First-principles data

Task: estimate the HSE06 result for a Sr atom occupying a Hf lattice site adjacent to a Si atom occupying a Hf lattice site in monoclinic hafnium oxide (space group P2<sub>1</sub>/c, No. 14) (charge state -1, total spin 1/2, approximate point group C1) (remark: this charge is never the stable one).
Answer: total spin population on the Hf atoms -0.02 electrons, total spin population on the O atoms 1.02 electrons, total spin population on the Si atoms 0.00 electrons and total spin population on the Sr atoms 0.01 electrons

Task: estimate the DD-PBE0 on HSE06 geometries result for a Sr atom occupying a Hf lattice site adjacent to a La atom occupying a Zr lattice site in ordered Hf<sub>0.5</sub>Zr<sub>0.5</sub>O<sub>2</sub> (space group Pc, No. 7) (ferroelectric orthorhombic phase with alternating (001) planes of Hf and Zr, q = 0, S = 1/2, near-C1 symmetry) (remark: the defect's images may have set the spin's place).
Answer: total spin population on the Hf atoms -0.01 electrons, total spin population on the La atoms 0.01 electrons, total spin population on the O atoms 1.03 electrons, total spin population on the Sr atoms 0.00 electrons and total spin population on the Zr atoms -0.03 electrons